Calculated properties

Q: What does SevenNet-0 (machine-learned potential) give for CdRhCl6 [R-3, #148]?
A: The ΔEf is -0.75 eV atom⁻¹.

Q: What does PBEsol give for LiYbTe2 [R-3m, #166]?
A: The average electron effective mass is 0.35 m0.

Q: What does MS2 give for Ca2CdH6 [I4/mmm, #139]?
A: The average volume per atom is 11.4 Å³/atom.

Q: What does r²SCAN give for Sr2Mn4Si3Ge [Amm2] (remark: doubtful: the cells may be in different spin or electronic states, so their differences needn't come from the stated change)?
A: The average volume per atom is 19.9 Å³/atom.